the reaction RuO3* → RuO2* + O* on Ru(0001) precovered with 5.9 N per nm², 1.02 nm² cell by r2SCAN+rVV10//rev-vdW-DF2 (remark: the same calculation in rev-vdW-DF2 missed its lab check on clean surfaces' barriers) -> intrinsic activation energy of the surface step, from the adsorbed reactant 0.20 eV, E$_{a}$ of the reverse step, with the products adsorbed apart as the reference 0.59 eV, TS energy shift, covered minus clean surface, gas-referenced 1.38 eV
La3Nb2N6 in I4/mmm, r2SCAN structure by DFT-PBEsol -> average Fermi velocity 5.25 ×10⁵ m/s
dissociative electron attachment to gas-phase VOF$_{2}$ yielding VOF⁻ + F by PBE0-D3(BJ)//ωB97X-D3(BJ) (remark: not checked against measurements) -> thermodynamic energy threshold E$_{thr}$ at 0 K 3.80 eV
ZnF$_{2}$(110) with one added ZnF$_{2}$ unit, reaction Zn* + 2 F* + SiCl4(g) → ZnFCl(g) + SiFCl3(g) at the added Zn atom (originally bonded to 5 F), lateral cell area of 1.65 nm² by r2SCAN+rVV10 (remark: this method missed its lab check on which materials etch) -> overall reaction energy per removed atom 1.35 eV
amorphous Al$_{2}$O$_{3}$ with 7.2 OH/nm², reaction O-H* + Mo(MeCp)(CO)2(NO) → O-Mo(CO)2(NO)* + MeCpH (Mo(MeCp)(CO)2(NO) = dicarbonyl(methylcyclopentadienyl)(nitrosyl)molybdenum) at a full inhibitor layer of bis(dimethylamino)dimethylsilane (bound by SiMe2(NMe2)2 + H* → SiC4H12N* + C2H7N; 1.8 per nm²), lateral cell area: 1.11 nm² by ωB97M-V//r2SCAN+rVV10 (remark: not checked against measurements; one patch of a glass that a learned potential made; the slab has a lower form) -> E(adsorbed products) − E(separated reactants) 1.56 eV, energy of the separated products relative to the separated reactants 1.27 eV
Cu in place of one Rh atom 4.5 Å below the stepped Rh(211) surface by RPBE on rescaled rev-vdW-DF2 geometries (remark: the same calculation in rev-vdW-DF2 missed its lab check on pure metals) -> E$_{f}$(Cu_Rh) with respect to solid Cu and Rh 0.37 eV
Sn adatom on free-standing 1L 1H-WSe$_{2}$ with one V_W point defect, landing site when arriving from above by r2SCAN+rVV10 (remark: this method missed its lab check) -> out-of-plane position relative to the sheet centre plane 2.94 Å
SiO$_{2}$(101) (α-cristobalite, single SiOH: 4.9 nm⁻²), O atom (in a molecule with no bond to the surface; bonded to H and C; donating an H bond to O) of intact adsorbed CF3COOH, coverage 0.61 × 10¹⁴ cm⁻² by r2SCAN+rVV10 -> O–H bond length 1.01 Å, O–C bond length 1.30 Å, H···A contact length of the donated hydrogen bond (A = O) 1.59 Å, vertical offset Δz from the highest non-H atom of the pre-adsorption surface 1.3 Å
one Fe atom on free-standing pristine monolayer InSe by rev-vdW-DF2 on r2SCAN+rVV10 geometries (remark: not checked against measurements; may not be converged; a trap on the path costs more to leave; assumes that the spin changes freely) -> penetration barrier through the sheet from the landing site 0.32 eV
β-Si$_{3}$N$_{4}$ in P6$_{3}$/m, B-H pair (B$_\text{Si}$–H$_\text{i}$), charge state 0, C1 symmetry by DFT (r2SCAN) -> d(H–N) at the defect 1.010 Å, H...N separation between the hydrogen of the defect and the closest acceptor it points towards 2.009 Å, mean separation of the defect's boron atom from 3 neighbouring nitrogen atoms 1.498 Å, total spin magnetic moment 0 Bohr magnetons
bare Cu(111) following sulfur adsorption, 13.7 × 10¹⁴ cm⁻² S added, lateral cell area of 0.66 nm² by r2SCAN+rVV10 (remark: a rebuilt layer, which a real surface needn't reach) -> mean net atomic charge (Bader) before modification, surface Cu that gains 1 added S neighbours 0.02 e, mean net atomic charge (Bader) after modification, surface Cu with 1 added S neighbors 0.13 e, initial mean bond distance to back-bonded Cu neighbours, intact bonds, for surface Cu that takes up 1 added S 2.515 Å, post-modification average Cu–Cu back-bond distance (unbroken bonds) at surface Cu sites with 1 added S 2.532 Å
Cl/Si$_{0.5}$Ge$_{0.5}$(100)-(2×1) (one Cl per dimer atom) + 1.6 O(ads) per nm², lateral cell area of 1.23 nm² by r2SCAN+rVV10 (remark: a rebuilt layer, which a real surface needn't reach; one random arrangement of the alloy) -> n$_{bb}$,broken per simulation cell 2
gaseous HfMeF3⁻, doublet, anion of: trifluoro(methyl)hafnium by ωB97X-D3(BJ) -> spin population (Hirshfeld) of each fluorine atom 0.02
gas-phase reaction OsCp2 + HF → OsCpF + CpH by PBE0-D3(BJ) (remark: not checked against measurements) -> reaction enthalpy ΔH$_{r}$ at T = 298 K 255.2 kJ mol⁻¹, ΔrS(298 K, 1 bar) 62 J/(mol K)
amorphous HfO2 with 6.7 OH per nm², reaction Hthd → thd* + H* (by O-H scission; Hthd = 2,2,6,6-tetramethyl-3,5-heptanedione (enol)), 2.39 nm² cell, gas at 10 Pa by transition-state theory on ωB97M-V//r2SCAN+rVV10 (remark: r2SCAN+rVV10 missed its lab check on sticking probabilities; a lower path may exist; an unconfirmed saddle; one patch of a glass that a learned potential made; other bonds change too; with estimated vibrations) -> log10 of the first-order rate constant for reaction of the adsorbed species, in s⁻¹, at 250 °C 12.6
the fcc Rh(111) / one sheet of 2H-MoS2 / fcc Rh(111) junction, listed from the bottom up, matched at 4:3:4 surface cells, strained by up to 1.3%, each crystal's close-packed rows turned from the last one's by 30° then 30°, the two leads twinned, taking the sheet's zigzag rows by LAK + Landauer transport (remark: the same calculation in r2SCAN missed its lab check on sharp joins of pure metals; an idealized interface) -> Sharvin-corrected specific resistance 1.82 fΩ m², average reflection probability R 80.2 %, G/A (Landauer) 0.4411 ×10¹⁵ S/m²